Compound & Symmetry & Case & Theory & Remark & Result \\
\hline
Sc₄TiCo₅(110) surface & P4/mmm & - & r2SCAN meta-GGA & on (110), next to Co and Sc & DFT-r2SCAN energy of side-by-side CH₄ dissociation products -1.25 eV \\
Sc6Ga2N & Fm-3m & (100) surface & r2SCAN meta-GGA & - & E_surf 1.3 J m⁻² \\
RbCu₂TaTe₄ & Ama2 & - & derived from HSE06, and from the study of doping limits (r²SCAN, against HSE06's band edges) & - & Fermi energy range ΔE_F between the two doping limits 1.86 eV \\
SrNb2O6 & C2/c & - & HSE06 hybrid DFT & - & magnetization M 0.0 μB/atom \\
Na2CN2 & C2/m & - & the study of doping limits (r²SCAN+rVV10, against HSE06's band edges) & - & n-type Fermi-level limit below E_C 0.44 eV; Fermi-level limit for hole doping, measured upward from the top of the valence band 1.08 eV; larger of the n-type and p-type doping limits 1.08 eV \\
Ag₈Hg₄CoGe₃O₁₆(111̄) surface & C2 & - & r2SCAN meta-GGA & may be polar & E_surf 0.5 J m⁻² \\
Hf₃ZrC₂ & R3̄m & - & r2SCAN meta-GGA & - & volume 17 A^3/atom \\
Mo₂Ga₂C(0001) surface & P6₃/mmc & - & the study of adsorption in BEEF-vdW (on RPBE's structures) & - & BEEF-vdW error estimate for E_ads(H) 0.10 eV \\
Y2Zr2N3 & R-3m & - & r2SCAN meta-GGA & the magnetic order is undecided & magnetization M 0.1 μB/atom \\
Ga₇AlAs₈(110) surface & F4̄3m & - & band alignment in G0W0 (on r²SCAN's bands) & - & E_vac − E_VBM at the G0W0 level 5.84 eV; E_vac − E_CBM (G_0W_0) 4.16 eV; G0W0 driving force for photocatalytic hydrogen evolution at pH 7 -0.14 eV; O₂/H₂O redox energy at pH 7 relative to the G0W0 quasiparticle VBM 0.59 eV; lesser of the water reduction and oxidation margins at pH 7 from G_0W_0 band edges of the most stable face -0.14 eV \\
ScTaRu₂(110) surface & Fm3̄m & - & r2SCAN meta-GGA & - & work function φ 4.3 eV \\
Co₂SnAs(010) surface & P2₁/c & - & RPBE & - & RPBE-calculated hydrogen adsorption energy ΔE_H* -0.32 eV \\
A15 Nb3Si & Pm-3n & (210) surface & GGA-PBEsol & - & E_surf 2.4 J m⁻² \\
Zn₈Se₇S & F4̄3m & - & derived from HSE06, and from the study of doping limits (r²SCAN, against HSE06's band edges) & - & Fermi energy range ΔE_F between the two doping limits 3.05 eV \\
Na₂ZnBr₄(100) surface & Pnma & - & DD-RSH-CAM, as a correction to r²SCAN+rVV10 & - & ionisation energy (DD-RSH-CAM) 9.38 eV; depth of the DD-RSH-CAM conduction band minimum below the vacuum level 2.23 eV \\
RbNbOI4 & C2 & - & r2SCAN meta-GGA & - & ΔE_f -1.3 eV atom⁻¹ \\